Calculated properties

r2SCAN+rVV10 gives the etch step *Ga + *OH + HBr(g) → *Ga-Br + H2O(g) (HBr turning OH into H2O) on GaAs(110), with one OH on each top Ga and one H on each top As (surface unit cell of 1.35 nm²) (remark: not checked against measurements; a higher saddle may lie on the way; the saddle covers only a later part of the step; the saddle covers only part of the step; the surface is metastable, as it has a lower form) a reverse barrier from the adsorbed products of 0.50 eV.